Computed values

formula; space group; case; functional; remark; surface energy [J/m2]
Cd2SSe; R-3m; (11-20) surface, 3.9 Å film; GGA-PBE; -; 0.32
tetragonal WSi2; I4/mmm; (001) surface, 11.8 Å film; MACE-MPA-0 (machine-learned potential); -; 2.24
B2 RuTi; Pm-3m; (110) surface, 6.5 Å film; GGA-PBE; -; 2.56
tiemannite (HgSe); -; (1 1 0) slab, 19.9 Å thick layer; MACE-MPA-0 (machine-learned potential); -; 0.13
Ga₂AlSb₃ (1 0 0) surface; I4̄m2; 8.8 Å thick layer; GGA-PBE; -; 0.47
Si₃CGe₂ (1 0 0) surface; Imm2; 3.6 Å thick layer; GGA-PBE; -; 0.76
Fe2CoNi; P4/mmm; (110) surface, 8.2 Å film; LDA; doubtful: it includes the strain energy of another functional's geometry; 2.45
Ni₂AsBi (112̄0) surface; P6̄m2; 3.8 Å thick layer; PET-OMat-S (machine-learned potential); -; 0.40
ordered Ta₀.₅Nb₁.₅Mo (112̄0) surface; P3̄m1; 6.8 Å thick layer; GGA-PBE; doubtful: it includes the strain energy of another functional's geometry; 2.41
B20 RuGe (0 0 1) surface; -; 7.2 Å thick layer; PET-MAD-S 1.6+D3(BJ) (machine-learned potential); -; 2.27
Mg₃Au (0001) surface; P6₃/mmc; 12.7 Å thick layer; GGA-PBEsol; -; 0.97
GeSiO4; P-421m; (100) surface, 4.4 Å film; GGA-PBE; -; 0.17
rock-salt YBi; Fm-3m; (001) surface, 15.6 Å film; PET-OMat-S (machine-learned potential); -; 0.47
Ca₂Sb (1 0 0) surface; I4/mmm; 9.4 Å thick layer; GGA-PBEsol; -; 0.66
CaCN2; R-3m; (11-20) surface, 5.6 Å film; GGA-PBE; -; 0.66
CoCuAl₂ (1 1 0) surface; P4/mmm; 6.1 Å thick layer; r²SCAN; doubtful: it includes the strain energy of another functional's geometry; 1.77